Ca2HgCdS4 (calcium mercury cadmium sulfide) (space group I-42m, No. 121) | hybrid DFT (HSE06) | net magnetic moment μ: 0.0 Bohr magnetons per atom
Dy4AlS2 (dysprosium aluminum sulfide) (space group Cmcm, No. 63) | DFT (r2SCAN) (remark: 4f moments left out; the magnetic order is undecided) | net magnetic moment μ: 0.1 Bohr magnetons per atom
CuMgGaSe3 (copper magnesium gallium selenide) (space group Cm, No. 8) | r²SCAN+rVV10 | net magnetic moment μ: 0.0 Bohr magnetons per atom
CsPt2S3 (cesium platinum sulfide) (space group R-3m, No. 166) | DFT (r2SCAN) | net magnetic moment μ: 0.0 Bohr magnetons per atom
Ho-Pt compound HoPt4 (space group Imma, No. 74) | DFT (r2SCAN) (remark: 4f moments left out) | net magnetic moment μ: 0.0 Bohr magnetons per atom
matlockite-type BaClF (space group P4/nmm) | hybrid DFT (HSE06) | net magnetic moment μ: 0.0 Bohr magnetons per atom
Li2Ti3O6 (lithium titanium oxide) (space group Fddd, No. 70) | DFT (r2SCAN) (remark: the magnetic order is undecided) | net magnetic moment μ: 0.2 Bohr magnetons per atom
Sc2CoGeSi (space group C2/m) | DFT (PBEsol) | net magnetic moment μ: 0.0 Bohr magnetons per atom